HfO2 (Pca21), Si_{Hf} center, charge -1, spin 1/2, about C1 symmetry, nucleus: Hf with 7 O at 2.10 to 2.25 Å, 3.28 Å from the atom with the most spin; HSE (remark: the electron may be partly the host's own; the isotropic part lacks core polarization); ¹⁷⁷Hf HFC principal value A_ii (lowest in magnitude): 9.83 MHz; ¹⁷⁷Hf A-tensor eigenvalue of intermediate magnitude: 10.2 MHz; ¹⁷⁷Hf HFC principal value A_ii (greatest in magnitude): 12.4 MHz
MgO, B_{Mg}-H_{i} complex, charge 0, C3v symmetry, local vibrational mode: the 3rd highest of 4; r²SCAN (remark: its lab check passed, but had no case like this); deuterium isotopic shift Δν in the harmonic approximation (D substituted for the defect H): -23.2 cm-1; harmonic isotopic frequency ratio ω_H/ω_D (D substituted for the H atom of the defect): 1.027; isotopic shift Δν in the harmonic approximation (¹⁰B relative to ¹¹B at the B atom of the defect): 27.9 cm-1
dissociation of adsorbed MoCl4 into adsorbed MoCl3 and Cl on B-precovered Mo(110) (23.2 B atoms per nm²), surface cell area 1.12 nm²; harmonic transition-state theory on rev-vdW-DF2 (remark: this method missed its lab check on clean surfaces' barriers; an adsorbed state may be short-lived; the barrier may be too low, as DFT didn't follow the whole path; may be too fast, as any rise to the separated fragments isn't counted); log₁₀ of the forward rate constant k_f (s⁻¹) at 200 °C: 4.7; log₁₀ of the forward rate constant k_f (s⁻¹) at 300 °C: 6.2; log₁₀ of the forward rate constant k_f (s⁻¹) at 400 °C: 7.3
hafnon (HfSiO4), Al_{Si} center, charge +1, spin 1, about C2 symmetry, nucleus: Al with 4 O at 1.68 to 1.79 Å, part of the defect, 1.79 Å from the atom with the most spin; r²SCAN on HSE06 geometries (remark: a lower, rearranged state exists; the isotropic part lacks core polarization); a_iso(²⁷Al): -21.6 MHz; axial part b of the aluminum-27 hyperfine interaction (A∥ = A_iso + 2b): 0.66 MHz
gas-phase dissociative ionization e⁻ + Mg(OH)(OMe) → Mg(OH) + OCH3⁺ (rearranged) + 2 e⁻; ωB97M-V//ωB97X-D3(BJ) (remark: not checked against measurements); thermochemical reaction threshold ΔE(0 K): 11.24 eV
antiparallel bilayer of InSe in AbbA AccA stacking, stacking order: bottom → top, anions: uppercase; rev-vdW-DF2 (remark: not checked against measurements; sensitive to the choice of valence shells); energy relative to AbbA BaaB stacking: 83.99 meV per unit cell; d_int (distance between the layers' facing atomic planes): 3.766 Å
polar orthorhombic (Pca21) Hf0.5Zr0.5O2 with Dy on 6.25% of the cation sites and compensating vacancies on 1.56% of the O sites, stress-free, one quasi-random Hf15Zr15Dy2O63 cell; GGA-PBEsol; mean static relative permittivity at constant strain: 24.2; static relative permittivity ε_r along the long axis a at constant strain: 21.1; low-frequency dielectric constant along [010], clamped cell: 26.0; static dielectric constant parallel to the polarization axis c at constant strain: 25.6
amorphous In-Ga-Zn-O (In:Ga:Zn = 1:1:2), O atom (bonded to 1 In and 3 Zn; 2.89 Å from the defect) at interstitial H (charge -1; as H on metal; nearest metals Zn at 1.6 Å, Zn at 1.9 Å, Zn at 2.6 Å, Ga at 2.8 Å and Zn at 3.2 Å); HSE06 on r²SCAN geometries (remark: such values missed their lab check; a learned potential made the glass; usually not the lowest form at this charge; the sign means little, as η is near 1); ¹⁷O QCC (C_Q): -2.80 MHz
substitutional Cl at the O site in a-InGaZnO with In:Ga:Zn = 1:2:1, site average, E_F at the conduction-band edge, referenced to ½Cl2 and ½O2; HSE06 (relaxed in HSE06) (remark: a learned potential made the glass; not checked against measurements; some of its traps are shallow in r2SCAN, and may ionise in a larger cell); formation energy of the defect in the -1 charge state: 2.91 eV
amorphous Ta2O5 with 4.7 OH/nm², bis(ethylcyclopentadienyl)ruthenium adsorbed on a full inhibitor layer of acetylacetone (enol) (bound by Hacac + OH* → C5H7O2* + H2O; 3.1 per nm²), 1.27 nm² supercell; r²SCAN+rVV10 (remark: not checked against measurements; crowded by its periodic images; one patch of a glass that a learned potential made; the slab has a lower form); adsorption energy for molecular (undissociated) adsorption, negative if favourable: -0.91 eV
ScAl3 (Pm-3m), free-standing (111) nanofilm (thickness 0.71 nm), 3 monolayers, 300 K, transport along [10-1]; PBEsol on rescaled r²SCAN geometries (remark: not checked against measurements); ballistic electrical conductance per unit transverse length: 3.02 G₀/nm; area-normalized ballistic conductance: 0.332 ×10¹⁵ S/m²; ballistic conductance per unit area relative to bulk: 0.576; conductivity normalised by its bulk value at the same constant τ: 0.269
the aqueous cleavage of the Si-Ge bond of SiH2(GeH3)-GeH3 (a cluster model of SiGe) by HF2⁻ with NH4⁺, 3 further explicit waters, etchant at 1 mol/L, its parts already together, associative path; r²SCAN-D4/SMD//B3LYP-D4 (remark: this method missed its lab check; in ωB97M-V/SMD it lies below a neighboring minimum, so is no barrier from that side); TS4 Gibbs energy ΔG referenced to the separate reactants at 25 °C (transfer of hydrogen): 72.6 kJ/mol
wurtzite ZnO (P63mc), In on Zn's site next to a vacancy of Zn, charge +1, spin 1, about Cs symmetry, nucleus: Zn with 4 O at 1.93 to 2.02 Å, 2.02 Å from the atom with the most spin, mean of 2 alike; r²SCAN on HSE06 geometries; ⁶⁷Zn quadrupolar coupling constant C_Q: 11.6 MHz; Voronoi spin population of the atom: 0.016 electrons
aqueous conversion of [Cu(HO2)(OH)(H2O)3] (square pyramidal, doublet, ligand bound by 1 O, protonated at O) to [Cu(HO2)(OH)(H2O)2] (square planar, doublet, ligand bound by 1 O, protonated at O), balanced by liquid water; ligand, in any protonation state: peroxide; LC-ωPBE-D3(BJ)/SMD//B3LYP-D4 with no outer waters (remark: not checked against measurements); standard ΔG at 25 °C: -4.5 kJ/mol
Si(100)-(2×1), with one OH and one H on each dimer, and every OH on the same side of the row, band of the Si-O stretch of OH bonded to Si (4 modes per cell), 1.2 nm² cell; GGA-PBEsol (remark: not checked against measurements); infrared intensity per cell for polarization perpendicular to the surface: 250 km/mol
α-quartz SiO2 (P3221), interstitial Pt, charge 0, atom: O with 2 Si at 1.64 to 1.80 Å and 1 Pt at 2.01 Å, 2.0 Å from the defect; r²SCAN ΔSCF (remark: such values missed their lab check); binding-energy shift of the O 1s photoemission peak from its position in the defect-free material: -0.02 eV; initial-state O 1s binding-energy shift with respect to the pristine crystal: 0.75 eV; final-state term of the O 1s CLS (referenced to the defect-free bulk): -0.77 eV
gaseous IrH(NH2)Cp(CO); ωB97X-D3(BJ); dipole moment μ: 2.68 D
(001) facet of SnF4, reaction Sn(CH3)* + F* + CH4(g) → Sn(CH3)2* + HF(g) at a top Sn atom (originally bonded to 6 F), 1.65 nm² surface cell; rev-vdW-DF2//r²SCAN+rVV10 (remark: not checked against measurements; a state may be metastable); ΔE_rxn for the ligand-uptake step: 1.88 eV
gaseous Nb(HCOO)Cl4; ωB97X-D3(BJ); dipole moment μ: 1.44 D
the gas-phase reaction Ga(OtBu)3 + NH3 → Ga(NH2)(OtBu)2 + tBuOH; ωB97M(2)//PBE0-D3(BJ) (remark: not checked against measurements; the saddle lies below the separated products; the reactants first form a complex; the barrier from the reactants' complex may be much higher); ΔH‡ (298 K), one step, relative to separated reactants: -18.3 kJ/mol
AlN, Ca_{Al} center, energetically preferred configuration in each charge state; HSE (remark: not checked against measurements); lowest principal value of the elastic dipole tensor for q = +1, E_F = E_VBM (positive = expansive): 14.1 eV; intermediate principal double-force moment of the defect (elastic dipole, positive = expansive), charge +1, Fermi level at the top of the valence band: 14.2 eV; largest principal value of the elastic dipole tensor in charge state +1 with the Fermi level at the VBM (positive for lattice expansion): 20.3 eV
substitutional Si at a site 5.4 Å below the Cu(100) surface; BEEF-vdW on rescaled rev-vdW-DF2 geometries (remark: the same calculation in rev-vdW-DF2 missed its lab check on pure metals); Si_Cu defect formation energy with chemical potentials from solid Si and solid Cu: -0.20 eV
gaseous Ni(CO)4, name: tetracarbonylnickel; binary-encounter-Bethe (BEB) theory on Hartree-Fock orbitals with an ωB97M-V threshold (remark: not checked against measurements; its ionization threshold is unsure; Hartree-Fock's electronic state may differ from DFT's); electron-impact total ionization cross section (TICS) at 10 eV: 0.269 Å²; electron-impact total ionization cross section (TICS) at 12 eV: 0.612 Å²; electron-impact total ionization cross section (TICS) at 15 eV: 1.16 Å²; electron-impact total ionization cross section (TICS) at 20 eV: 2.58 Å²; electron-impact total ionization cross section (TICS) at 30 eV: 6.53 Å²; electron-impact total ionization cross section (TICS) at 50 eV: 10.8 Å²
8-formula-unit SrHfO3 perovskite supercell with 1 Mg substituted for Hf and 2 La for Sr, most stable configuration found, fully relaxed, P1 symmetry, pseudocubic a ≤ b ≤ c; LDA (remark: not checked against measurements; includes local shifts around the defects); avg. Hf polar shift ∥ a: 0.001 Å; average Hf polar off-centering along b: 0.009 Å; average Hf polar off-centering along c: 0.009 Å; ionic contribution to the polarization based on formal charges: 4.0 μC cm⁻²
the gas-phase dissociative electron attachment e⁻ + CH2BrI → CH2Br⁻ + I; PBE0-D3(BJ)//ωB97X-D3(BJ) (remark: not checked against measurements); thermochemical reaction threshold ΔE(0 K): 1.39 eV
Re3N (P-6m2); HSE (remark: not checked against measurements); ρ₀λ product along a (constant mean free path approximation): 10.8 ×10⁻¹⁶ Ω m²; ρ₀λ product along c (constant mean free path approximation): 6.31 ×10⁻¹⁶ Ω m²; direction-averaged ρ₀λ product (constant mean free path approximation): 8.72 ×10⁻¹⁶ Ω m²
a-InGaO (In:Ga = 3:1), O atom (bonded to 3 In and 1 Ga; 2.90 Å from the defect) at an O vacancy holding one H (charge +1; as H on metal; the missing O was bonded to 3 In and 1 Ga; nearest metals In at 2.1 Å, In at 2.4 Å, In at 2.5 Å, Ga at 3.2 Å and Ga at 3.4 Å); r²SCAN (remark: such values missed their lab check; a learned potential made the glass; includes a lasting rearrangement of the glass); ¹⁷O QCC (C_Q): -3.08 MHz; asymmetry η_Q of the quadrupole coupling tensor: 0.34
the gas-phase dissociation TaCl4(NHtBu) → TaCl4 + NHtBu; B2GP-PLYP-D3(BJ)//ωB97X-D3(BJ) (remark: not checked against measurements); bond dissociation energy (BDE) at 0 K: 3.66 eV
bare bixbyite In2O3(111), etch step HCl(g) → Cl (on 2 In) + H (on 1 O) (HCl splitting its H-Cl bond, starting over In and O), 1.78 nm² cell; r²SCAN+rVV10; ΔZPE of reaction, from isolated reactants to product: 0.15 eV
wurtzite GaN with 8.33% La on the cation sublattice, (0001) film, ε_xx = ε_yy = -3%, single SQS cell (Ga44La4N48), single ferroelectric domain; r²SCAN+rVV10 (remark: not checked against measurements); stiffness matrix element C11: 338 GPa; stiffness matrix element C12: 169 GPa; stiffness matrix element C13: 122 GPa; stiffness matrix element C33: 381 GPa; stiffness matrix element C44: 71 GPa
single gas-phase pair of neutral Sc and Se atoms, lowest electronic state found, head-on collision, vs. center-of-mass energy; scalar-relativistic ωB97M-V (remark: not checked against measurements); r_min at 1000 eV: 0.538 Å; r_min at 3000 eV: 0.3726 Å
perovskite SrTiO3 with 1 Na for Sr and 1 F for O in 8 formula units, lowest arrangement found, stress-free, space group Cm, pseudocubic axes a ≤ b ≤ c, single domain at 0 K and fixed strain; LDA (remark: the same calculation in r2SCAN+rVV10 missed its lab check; a very soft mode makes the permittivity uncertain along one axis; functionals disagree over twofold along one direction; the cell is polar, so this may be a frozen ferroelectric's response; omits the quantum motion that keeps real SrTiO3 non-polar); ⟨ε_s⟩: 329; a-axis static dielectric constant: 670; static permittivity ε_b: 159; static k value in the c direction: 159